## clean (111) surface of rhodium, surface Rh atom (bonded to 9 Rh, and to S of the adsorbate; 0.1 Å above the adsorbate-free surface's top heavy atom) beside intact adsorbed SOCl2, surface concentration Γ = 1.01 nm⁻²
PBEsol ΔSCF on r2SCAN+rVV10 geometries results
remark: at best metastable, as a reacted form is lower
EB(Rh 3d5/2) (EF = 0, calibrated to one experimental line): 307.25 eV
Rh 3d5/2 binding energy shift relative to the substrate peak: 0.04 eV